{"formula": "Mg4Ag3Au", "sg": "Im-3m", "case": "biaxially strained by -0.75% in the (001) plane", "xc": "r2SCAN meta-GGA", "remark": "doubtful", "density of electronic states g(E) within roughly 0.2 eV on either side of the Fermi level [states/eV per atom]": 0.281}
{"formula": "PdAg3", "sg": "I4/mmm", "case": "+1.5% uniaxial strain parallel to [001]", "xc": "DFT (PBE)", "density of electronic states g(E) within roughly 0.2 eV on either side of the Fermi level [states/eV per atom]": 0.298, "average Fermi velocity [10⁵ m/s]": 9.873, "energy relative to the unstrained structure [meV atom⁻¹]": 0.624, "longitudinal stress in uniaxial tension (+) or compression (−) [GPa]": 0.785}
{"formula": "IrNiSi4", "sg": "P4/mmm", "xc": "DFT-LDA", "density of electronic states g(E) within roughly 0.2 eV on either side of the Fermi level [states/eV per atom]": 0.178}
{"formula": "rock salt TiN", "sg": "Fm-3m", "case": "+1.5% biaxial (110) strain at constant perpendicular cell length", "xc": "r2SCAN meta-GGA", "density of electronic states g(E) within roughly 0.2 eV on either side of the Fermi level [states/eV per atom]": 0.423, "average Fermi velocity [10⁵ m/s]": 7.133}
{"formula": "VCrB7C", "sg": "Pm", "xc": "AM05", "density of electronic states g(E) within roughly 0.2 eV on either side of the Fermi level [states/eV per atom]": 0.114}
{"formula": "BaFeO3", "sg": "Pm-3m", "xc": "WC", "density of electronic states g(E) within roughly 0.2 eV on either side of the Fermi level [states/eV per atom]": 0.225, "spin polarization ratio near the Fermi energy [%]": -25.54, "largest local magnetic moment (spin contribution) [μ_B]": 2.798}
{"formula": "HfSi3C2Ge2", "sg": "P3m1", "case": "pressurized to 12 GPa", "xc": "DFT (PBE)", "density of electronic states g(E) within roughly 0.2 eV on either side of the Fermi level [states/eV per atom]": 0.249}
{"formula": "rhombohedral Bi", "sg": "R-3m", "xc": "r2SCAN meta-GGA", "remark": "doubtful: the average over energy may be far from the value at the Fermi level itself, and can even change the other way", "density of electronic states g(E) within roughly 0.2 eV on either side of the Fermi level [states/eV per atom]": 0.060}
{"formula": "WTi3Si3Ge", "sg": "Pm", "case": "biaxially strained by -1.2% in the (001) plane", "xc": "r²SCAN+rVV10", "density of electronic states g(E) within roughly 0.2 eV on either side of the Fermi level [states/eV per atom]": 0.426}
{"formula": "YNi2Si2", "sg": "I4/mmm", "xc": "WC", "density of electronic states g(E) within roughly 0.2 eV on either side of the Fermi level [states/eV per atom]": 0.610}
{"formula": "Hf3Nb3C4", "sg": "P3m1", "xc": "r2SCAN meta-GGA", "density of electronic states g(E) within roughly 0.2 eV on either side of the Fermi level [states/eV per atom]": 0.589}
{"formula": "BiAs6", "sg": "C2/m", "xc": "DFT-LDA", "density of electronic states g(E) within roughly 0.2 eV on either side of the Fermi level [states/eV per atom]": 0.455}
{"formula": "MnRhNiSn", "sg": "F-43m", "case": "+3% biaxial strain in the (111) plane, other dimensions held", "xc": "revPBE", "density of electronic states g(E) within roughly 0.2 eV on either side of the Fermi level [states/eV per atom]": 0.778, "average Fermi velocity [10⁵ m/s]": 4.029, "spin polarization ratio near the Fermi energy [%]": -34.79, "largest local magnetic moment (spin contribution) [μ_B]": 3.741}
{"formula": "Ga2TeS", "sg": "R-3m", "case": "biaxially strained by +0.5% in the (10-10) plane", "xc": "DFT (PBEsol)", "density of electronic states g(E) within roughly 0.2 eV on either side of the Fermi level [states/eV per atom]": 0.419, "average Fermi velocity [10⁵ m/s]": 8.511, "energy relative to the unstrained structure [meV atom⁻¹]": 0.289, "mean biaxial stress (tension positive) [GPa]": 0.512}
{"formula": "NbMoS3Se", "sg": "P3m1", "case": "at 1.5 GPa", "xc": "GFN1-xTB (tight binding)", "density of electronic states g(E) within roughly 0.2 eV on either side of the Fermi level [states/eV per atom]": 0.773}
{"formula": "PtPdAu6", "sg": "P4/mmm", "xc": "WC", "density of electronic states g(E) within roughly 0.2 eV on either side of the Fermi level [states/eV per atom]": 0.441}
{"formula": "HfZrNbS6", "sg": "P3m1", "case": "sheared by +1.2% between the [1-100] and [11-20] axes", "xc": "PBE+D3(BJ)", "density of electronic states g(E) within roughly 0.2 eV on either side of the Fermi level [states/eV per atom]": 0.296, "energy relative to the unstrained structure [meV atom⁻¹]": 0.540, "shearing stress [GPa]": 0.715}
{"formula": "Fe6Ga2C", "sg": "P4/mmm", "case": "biaxially strained by -3.6% in the (100) plane", "xc": "WC", "density of electronic states g(E) within roughly 0.2 eV on either side of the Fermi level [states/eV per atom]": 0.801, "spin polarization ratio near the Fermi energy [%]": -55.88, "largest local magnetic moment (spin contribution) [μ_B]": 1.978}
{"formula": "Ni3Cu3Sn2", "sg": "Pmm2", "case": "+4.5% shear strain between [010] and [001]", "xc": "DFT-LDA", "density of electronic states g(E) within roughly 0.2 eV on either side of the Fermi level [states/eV per atom]": 0.540}
{"formula": "NbSiC2", "sg": "R3m", "xc": "DFT (PBEsol)", "density of electronic states g(E) within roughly 0.2 eV on either side of the Fermi level [states/eV per atom]": 0.462, "average Fermi velocity [10⁵ m/s]": 3.360}
{"formula": "CeLaTe6", "case": "2D sheet, -1% equibiaxial in-plane strain", "xc": "r2SCAN meta-GGA", "remark": "doubtful", "density of electronic states g(E) within roughly 0.2 eV on either side of the Fermi level [states/eV per atom]": 0.321, "spin polarization ratio near the Fermi energy [%]": 44.56, "largest local magnetic moment (spin contribution) [μ_B]": 0.873}
{"formula": "Pd3Ni3GeSi2", "sg": "P-6", "case": "-3% biaxial (0001) strain at constant perpendicular cell length", "xc": "DFT (PBE)", "density of electronic states g(E) within roughly 0.2 eV on either side of the Fermi level [states/eV per atom]": 0.238}
{"formula": "NaCl-type ScP", "xc": "PW91", "density of electronic states g(E) within roughly 0.2 eV on either side of the Fermi level [states/eV per atom]": 0.127}
{"formula": "WMoN2", "sg": "P3m1", "case": "+1.5% biaxial strain in the (0001) plane, other dimensions held", "xc": "DFT-LDA", "density of electronic states g(E) within roughly 0.2 eV on either side of the Fermi level [states/eV per atom]": 0.351, "energy relative to the unstrained structure [meV atom⁻¹]": 12.08, "mean biaxial stress (tension positive) [GPa]": 13.10}